* Li6MoO6 (space group R-3): DFT (PBEsol) Hill shear modulus 46.55 GPa, VRH Young's modulus 115.3 GPa, single-crystal elastic constant C11 150.8 GPa, single-crystal elastic constant C12 46.47 GPa, single-crystal elastic constant C13 38.42 GPa
* Ni8CuAu3 (space group P-6m2): EAM (force field) Hill shear modulus 27.58 GPa, VRH Young's modulus 77.48 GPa, single-crystal elastic constant C11 206.7 GPa, single-crystal elastic constant C12 146.9 GPa, single-crystal elastic constant C13 57.05 GPa, single-crystal elastic constant C33 281.8 GPa
* CdLiKSe2 (space group C2/m): SevenNet-0 (machine-learned potential) Hill shear modulus 9.51 GPa, VRH Young's modulus 25.06 GPa, polycrystalline Poisson's ratio ν (Hill average) 0.317, speed of sound (longitudinal, polycrystalline) 3.124 km/s, polycrystalline transverse sound velocity 1.617 km/s, ΘD (elastic) 175.6 K
* CsCdIrCl6 (space group P312): DFT (r2SCAN) Hill shear modulus 7.39 GPa, VRH Young's modulus 19.66 GPa, single-crystal elastic constant C11 36.55 GPa, single-crystal elastic constant C12 18.64 GPa, single-crystal elastic constant C13 12.13 GPa